Calculated properties

We ran HSE06 hybrid DFT on ordered Si0.125Ge0.875 (Amm2) (+1% axial strain in the [010] direction) and found that its calculated bandgap energy is 0.43 eV. We ran optB88-vdW on 1T-HfSe2 (P-3m1) and found that its V/N is 25.5 A^3/atom.